Simulation summary

With PBE+rVV10L, we obtain for a (11-20) thin film of YB2 (yttrium diboride) (about 12 Å thick, with hafnium in place of the outermost yttrium) a density of electronic states g(E) within roughly 0.2 eV on either side of the Fermi level of 0.457 states/eV per atom.
With DFT (LDA), we obtain for a (010) slab of orthorhombic NiCoSi2 [Pmc2_1] (film thickness 17.5 Å) a density of electronic states g(E) within roughly 0.2 eV on either side of the Fermi level of 0.432 states/eV per atom.
With DFT-PBE, we obtain for HfMoN2 [P-6m2] a density of electronic states g(E) within roughly 0.2 eV on either side of the Fermi level of 0.444 states/eV per atom and an average vF of 4.538 10⁵ m/s.
With DFT-PBEsol, we obtain for hexagonal Ge3C [P6_3mc] a density of electronic states g(E) within roughly 0.2 eV on either side of the Fermi level of 0.183 states/eV per atom.
With DFT (r2SCAN), we obtain for a (001) slab of orthorhombic V2B3 [Cmcm] (film thickness 10.4 Å) a density of electronic states g(E) within roughly 0.2 eV on either side of the Fermi level of 0.420 states/eV per atom.
Calculations on a (110) slab of tetragonal Al2NiRu [P4/mmm] (film thickness 6.3 Å) with DFT (r2SCAN) yield a density of electronic states g(E) within roughly 0.2 eV on either side of the Fermi level of 0.431 states/eV per atom.
Calculations on a (100) thin film of MoWSi4 (~8 Å thick ({001} of the parent tetragonal lattice)) with DFT (r2SCAN) yield a density of electronic states g(E) within roughly 0.2 eV on either side of the Fermi level of 0.412 states/eV per atom.
Calculations on hexagonal NbSiC2 [P6_3mc] with DFT-PBE yield a density of electronic states g(E) within roughly 0.2 eV on either side of the Fermi level of 0.417 states/eV per atom.
Calculations on a (110) slab of tetragonal CuNiCo [I4mm] (film thickness 7.1 Å) with DFT-PBE yield a density of electronic states g(E) within roughly 0.2 eV on either side of the Fermi level of 1.138 states/eV per atom, a spin polarization near the Fermi level of -69.62 % and a maximum site-projected spin moment of 1.868 μ_B.
With DFT-PBEsol, we obtain for a (11-20) film of VN (about 8 Å thick, with Ti for the outermost V) a density of electronic states g(E) within roughly 0.2 eV on either side of the Fermi level of 0.472 states/eV per atom, a spin polarization near the Fermi level of 38.03 % and a maximum site-projected spin moment of 0.360 μ_B.
With PW91, we obtain for the (100) surface of WCoSi [Pnma] (12.0 Å film) a density of electronic states g(E) within roughly 0.2 eV on either side of the Fermi level of 0.848 states/eV per atom.
Calculations on the (110) surface of Co [Fm-3m] (5.0 Å film) with DFT (LDA) yield a density of electronic states g(E) within roughly 0.2 eV on either side of the Fermi level of 1.262 states/eV per atom, a spin polarization near the Fermi level of -71.68 % and a maximum site-projected spin moment of 1.815 μ_B.
With DFT (LDA), we obtain for YTaSe6 [Pm] a density of electronic states g(E) within roughly 0.2 eV on either side of the Fermi level of 0.243 states/eV per atom.
With DFT-PBEsol, we obtain for a (110) slab of cubic InTe (indium(II) telluride) [Fm-3m] (film thickness 17.4 Å) (remark: doubtful) a density of electronic states g(E) within roughly 0.2 eV on either side of the Fermi level of 0.516 states/eV per atom.
With rSCAN, we obtain for a (010) slab of orthorhombic MoW5 [Cmmm] (film thickness 6.8 Å) a density of electronic states g(E) within roughly 0.2 eV on either side of the Fermi level of 0.846 states/eV per atom.
With WC, we obtain for a (110) slab of orthorhombic Ni2FeMn [Pmmm] (film thickness 8.3 Å) a density of electronic states g(E) within roughly 0.2 eV on either side of the Fermi level of 0.722 states/eV per atom, a spin polarization near the Fermi level of -48.06 % and a maximum site-projected spin moment of 3.591 μ_B.
With optB88-vdW, we obtain for an ultrathin sheet of trigonal SnTi3S8 [P-3m1] (1-layer slab) (remark: doubtful) a density of electronic states g(E) within roughly 0.2 eV on either side of the Fermi level of 0.081 states/eV per atom.
Calculations on trigonal NiLiSSe [P3m1] with DFT-PBE yield a density of electronic states g(E) within roughly 0.2 eV on either side of the Fermi level of 0.656 states/eV per atom.
Calculations on HfTiN2 [P-6m2] with DFT-PBE yield a density of electronic states g(E) within roughly 0.2 eV on either side of the Fermi level of 0.262 states/eV per atom and an average vF of 4.229 10⁵ m/s.
With DFT-PBE, we obtain for a (11-20) slab of hexagonal AlNbTiC [P-6m2] (film thickness 4.6 Å) a density of electronic states g(E) within roughly 0.2 eV on either side of the Fermi level of 0.751 states/eV per atom.
Calculations on a (010) slab of monoclinic Pt2GeSi [P2_1/m] (film thickness 3.6 Å) with DFT (r2SCAN) yield a density of electronic states g(E) within roughly 0.2 eV on either side of the Fermi level of 0.573 states/eV per atom.
With DFT (LDA), we obtain for an ultrathin sheet of trigonal VS2 (vanadium(IV) sulfide) [P-3m1] (3L) a density of electronic states g(E) within roughly 0.2 eV on either side of the Fermi level of 0.680 states/eV per atom.
With DFT-PBE, we obtain for a (001) thin film of NbTa2Si6 (~13 Å thick ({0001} of the parent hexagonal lattice), outermost Ta replaced by Hf) a density of electronic states g(E) within roughly 0.2 eV on either side of the Fermi level of 0.575 states/eV per atom.
With DFT (LDA), we obtain for a (11-20) slab of rhombohedral SnNiSb2 [R3m] (film thickness 8.3 Å) a density of electronic states g(E) within roughly 0.2 eV on either side of the Fermi level of 0.513 states/eV per atom.
With DFT-PBE, we obtain for a (100) slab of orthorhombic PtPdGeSi [Pmn2_1] (film thickness 7.1 Å) a density of electronic states g(E) within roughly 0.2 eV on either side of the Fermi level of 0.391 states/eV per atom.
With vdW-DF-cx, we obtain for a (11-20) slab of rhombohedral RhTi [R-3m] (film thickness 7.3 Å) a density of electronic states g(E) within roughly 0.2 eV on either side of the Fermi level of 1.158 states/eV per atom.
Calculations on a (11-20) slab of trigonal WNb2CN2 [P3m1] (film thickness 7.4 Å) with DFT (r2SCAN) yield a density of electronic states g(E) within roughly 0.2 eV on either side of the Fermi level of 0.499 states/eV per atom.
With DFT (LDA), we obtain for a (111) slab of Cu3Au-type Pt3Ti (film thickness 6.8 Å) a density of electronic states g(E) within roughly 0.2 eV on either side of the Fermi level of 0.661 states/eV per atom.
With DFT-PBEsol, we obtain for a (100) slab of monoclinic Ta2ZrC3 [P2_1/m] (film thickness 11.1 Å) a density of electronic states g(E) within roughly 0.2 eV on either side of the Fermi level of 0.325 states/eV per atom.
Calculations on antifluorite dirhodium phosphide with DFT-PBE yield a density of electronic states g(E) within roughly 0.2 eV on either side of the Fermi level of 0.308 states/eV per atom and an average vF of 8.781 10⁵ m/s.
With DFT-PBE, we obtain for the (010) surface of Ta2WMo2 [Cm] (6.8 Å film) a density of electronic states g(E) within roughly 0.2 eV on either side of the Fermi level of 0.977 states/eV per atom.
With PW91, we obtain for orthorhombic NiSi (nickel monosilicide) [Pmmn] a density of electronic states g(E) within roughly 0.2 eV on either side of the Fermi level of 0.292 states/eV per atom and an average vF of 5.746 10⁵ m/s.